First-principles data

Formula & System & Functional & Remark & Adsorption energy before reaction (negative if bound) [eV] & Reaction energy (from the separated reactants to the separated products) [eV] & Reaction energy (from the separated reactants to the adsorbed products, before desorption) [eV] & Desorption energy of the gaseous product [eV] \\
\hline
amorphous SiO₂ (4.1 F nm⁻²) & ligand transfer F* + SOCl2 → Cl* + SOFCl, which hands Cl to a top Si atom (originally bonded to 3 O and 1 F), surface area of 1.45 nm² per cell & rev-vdW-DF2//r2SCAN+rVV10 & not checked against measurements; one patch of a glass that a learned potential made; the surface is metastable, as it has a lower form & -0.41 & 0.54 & 0.29 & 0.25 \\